With r²SCAN, we obtain for the (11-20) surface of Y3C (space group R-3m) (5.3 Å film) a density of states within about 0.2 eV of the Fermi energy of 1.242 states/eV per atom. Calculations on the (0001) facet of SnSb<sub>3</sub> (space group R-3m) (film 11.0 angstroms in thickness) with HSE (remark: doubtful) yield a density of states within about 0.2 eV of the Fermi energy of 0.292 states/eV per atom. With LDA, we obtain for NbGe (space group P213) a density of states within about 0.2 eV of the Fermi energy of 0.530 states/eV per atom. Calculations on a (11-20)-oriented slab of LaYO<sub>2</sub> (thickness ≈ 13 Å, indices referred to the ordered cell, Sc substituted for the outermost La) with GGA-PBEsol yield a density of states within about 0.2 eV of the Fermi energy of 0.337 states/eV per atom. Calculations on the (010) facet of ScTeSe (space group Cmcm) (film 7.2 angstroms in thickness) with HSE yield a density of states within about 0.2 eV of the Fermi energy of 1.473 states/eV per atom. With GGA-PBEsol, we obtain for the (010) facet of AuAg<sub>3</sub> (space group C2/m) (film 5.7 angstroms in thickness) a density of states within about 0.2 eV of the Fermi energy of 0.328 states/eV per atom. Calculations on the (010) facet of Ag<sub>2</sub>In (space group Pnma) (film 4.2 angstroms in thickness) with LDA (remark: doubtful) yield a density of states within about 0.2 eV of the Fermi energy of 0.266 states/eV per atom. Calculations on the (100) facet of ZrTi<sub>4</sub>Ir (space group C2/m) (film 8.1 angstroms in thickness) with r²SCAN yield a density of states within about 0.2 eV of the Fermi energy of 1.196 states/eV per atom. With HSE, we obtain for a (110) film of Pd3In2Sb (about 12 Å thick (on the ordered crystal's own axes)) a density of states within about 0.2 eV of the Fermi energy of 0.364 states/eV per atom. With HSE12s, we obtain for the (100) facet of La<sub>5</sub>IrGa<sub>2</sub> (space group Pbam) (film 7.9 angstroms in thickness) a density of states within about 0.2 eV of the Fermi energy of 0.907 states/eV per atom. With GGA-PBEsol, we obtain for the (001) facet of Pd<sub>8</sub>CuGe<sub>2</sub> (space group Immm) (film 17.2 angstroms in thickness) a density of states within about 0.2 eV of the Fermi energy of 0.545 states/eV per atom. Calculations on a (110)-oriented slab of WCu<sub>4</sub>Al<sub>3</sub> (approximately 8 Å thick, with Ir on the outermost Al sites) with r²SCAN yield a density of states within about 0.2 eV of the Fermi energy of 0.525 states/eV per atom.